When Ti$_{3}$Ag (Pm$\bar{3}$m, No. 221) is calculated with SCAN (remark: doubtful), the average Fermi velocity is 1.708 10⁵ m/s.
We ran PET-OMat-S (machine-learned potential) on SnSSe (R3m, No. 160) and found that its single-crystal elastic constant C44 is 22.00 GPa.
We ran GGA-PBE on TaNbP$_{2}$ (P3m1, No. 156) and found that its average Fermi velocity is 2.257 10⁵ m/s.
When CdMn3Te4 (P-3m1) is calculated with r2SCAN+rVV10 (remark: not the ground state), the magnetic moment per atom is 1.79 μB/atom.
When a sheet of Al2SeS is calculated with r²SCAN, the electron affinity (EA) is 3.86 eV.
When V$_{2}$TaNbO$_{8}$ (C222, No. 21) (biaxially strained by -1.5% in the (001) plane) is calculated with GGA-PBE (remark: doubtful), the electronic DOS in a window of about ±0.4 eV centered on the Fermi energy is 0.492 states/eV per atom and the spin polarisation of the electronic states near the Fermi level is 89.24 %.
We ran PET-MAD-S 1.6+D3(BJ) (machine-learned potential) on S (P3221) (-1.5% uniaxial strain along [1-100]) and found that its E$_{strained}$ − E$_{unstrained}$ is -0.013 meV/atom and its stress along the uniaxial loading direction (positive for tension) is -0.051 GPa.
We ran GGA-PBEsol on H$_{4}$NiO$_{2}$Cl$_{2}$ (C2/m, No. 12) and found that its magnetic moment per atom is 0.22 μB/atom.